Simulation summary

* magnesium monosulfide (P6₃mc): r2SCAN lowest optical-branch frequency at the BZ center (negative for an imaginary mode) 47.45 cm-1, orientation-averaged phonon thermal conductivity at 300 K 28.66 W/m-K, basal-plane (⊥ c) lattice thermal conductivity at T = 300 K 31.86 W/m-K, lattice thermal conductivity in the c direction at 300 K 22.27 W/m-K, directionally averaged lattice thermal conductivity at 300 K without isotope scattering 30.28 W/m-K
* LiCa₄P₃N₆ (Im3̄m), in the unit cell of LiCa₄B₃N₆: HSE06 lowest optical-branch frequency at the BZ center (negative for an imaginary mode) -713.8 cm-1
* NaAg₃HfS₄ (P4̄3m), under +1.12% shear between [001] and [110]: PBEsol lowest optical-branch frequency at the BZ center (negative for an imaginary mode) 42.29 cm-1, mean electronic dielectric constant ε_∞ 5.264, mean long-wavelength refractive index 2.294
* KRhF6 (R-3), at 10 GPa: PBEsol lowest optical-branch frequency at the BZ center (negative for an imaginary mode) 157.8 cm-1
* Mg2Cd3ZnS6 (P-4m2): r2SCAN lowest optical-branch frequency at the BZ center (negative for an imaginary mode) 41.52 cm-1, orientation-averaged phonon thermal conductivity at 300 K 9.957 W/m-K, basal-plane (⊥ c) lattice thermal conductivity at T = 300 K 11.17 W/m-K, lattice thermal conductivity in the c direction at 300 K 7.524 W/m-K, directionally averaged lattice thermal conductivity at 300 K without isotope scattering 10.32 W/m-K
* Al₆MoWCo₄ (I4/mmm): PET-OMat-S (machine-learned potential) lowest optical-branch frequency at the BZ center (negative for an imaginary mode) 97.29 cm-1
* WRh5 (P-62m): PET-OMAD-S (machine-learned potential) lowest optical-branch frequency at the BZ center (negative for an imaginary mode) 137.8 cm-1
* indium mononitride (F4̄3m), -0.8% equibiaxial strain in (001): vdW-DF2 lowest optical-branch frequency at the BZ center (negative for an imaginary mode) 408.9 cm-1
* SICl (P1): rVV10 (remark: doubtful: it relaxed to a cell whose proportions differ from the given one's by over 8%) lowest optical-branch frequency at the BZ center (negative for an imaginary mode) 32.45 cm-1
* Cu₂MgCl₄ (P4̄2m): r2SCAN lowest optical-branch frequency at the BZ center (negative for an imaginary mode) 41.46 cm-1, mean electronic dielectric constant ε_∞ 3.318, mean long-wavelength refractive index 1.821, n_e − n_o -0.042
* Ba₄SSe₃ (R3̄m): PET-MAD-S 1.6 (machine-learned potential) lowest optical-branch frequency at the BZ center (negative for an imaginary mode) 48.66 cm-1, orientation-averaged phonon thermal conductivity at 300 K 4.620 W/m-K, basal-plane (⊥ c) lattice thermal conductivity at T = 300 K 4.805 W/m-K, lattice thermal conductivity in the c direction at 300 K 4.250 W/m-K, directionally averaged lattice thermal conductivity at 300 K without isotope scattering 4.681 W/m-K
* Cs₂AgGaCl₆ (Fm3̄m): r2SCAN lowest optical-branch frequency at the BZ center (negative for an imaginary mode) 54.82 cm-1, orientation-averaged phonon thermal conductivity at 300 K 0.684 W/m-K, directionally averaged lattice thermal conductivity at 300 K without isotope scattering 0.686 W/m-K
* TiNi4Cu (F-43m), on the lattice of ScNi4Cu: HISS lowest optical-branch frequency at the BZ center (negative for an imaginary mode) 82.89 cm-1
* BaAg₂GeSSe₃ (P1), uniaxial strain ∥ [100]: -2%: PBEsol lowest optical-branch frequency at the BZ center (negative for an imaginary mode) 30.02 cm-1
* In₅As₂Sb₃ (I4̄m2): PET-OMAD-S (machine-learned potential) lowest optical-branch frequency at the BZ center (negative for an imaginary mode) 35.84 cm-1, orientation-averaged phonon thermal conductivity at 300 K 7.272 W/m-K, basal-plane (⊥ c) lattice thermal conductivity at T = 300 K 8.141 W/m-K, directionally averaged lattice thermal conductivity at 300 K without isotope scattering 7.290 W/m-K
* Cu₂AlBSe₄ (I4̄), uniaxial strain ∥ [001]: -1.5%: HSEsol lowest optical-branch frequency at the BZ center (negative for an imaginary mode) 67.18 cm-1
* La₂Au (Fm3̄m): PBEsol lowest optical-branch frequency at the BZ center (negative for an imaginary mode) 64.78 cm-1
* As₂S₂Te (R3m), in the unit cell of Sb₂S₂Te: rVV10 lowest optical-branch frequency at the BZ center (negative for an imaginary mode) -132.9 cm-1
* AgAu5In2 (I4/mmm): PBEsol lowest optical-branch frequency at the BZ center (negative for an imaginary mode) 26.53 cm-1
* Nb₄RuAlC₂ (P6̄m2): PBEsol lowest optical-branch frequency at the BZ center (negative for an imaginary mode) 69.00 cm-1
* Ti₃C₂P (P6₃/mmc): PBEsol lowest optical-branch frequency at the BZ center (negative for an imaginary mode) 118.2 cm-1, phonon-limited basal-plane resistivity at 300 K 30.27 micro-ohm cm, phonon-induced electrical resistivity in the c direction at 300 K 31.12 micro-ohm cm, λ_ep 0.571, average distance an electron travels between collisions at 300 K 4.667 nm
* Ga2Al4P3As3 (P3m1): r2SCAN lowest optical-branch frequency at the BZ center (negative for an imaginary mode) 48.46 cm-1, mean electronic dielectric constant ε_∞ 8.491, mean long-wavelength refractive index 2.914
* half-Heusler TiPtGe, +3% equibiaxial strain in (110): PBEsol lowest optical-branch frequency at the BZ center (negative for an imaginary mode) 178.7 cm-1, mean electronic dielectric constant ε_∞ 20.23, mean long-wavelength refractive index 4.498
* Ba₂SrAs₂O₈ (R3̄m): PET-MAD-S 1.6+D3(BJ) (machine-learned potential) lowest optical-branch frequency at the BZ center (negative for an imaginary mode) -29.53 cm-1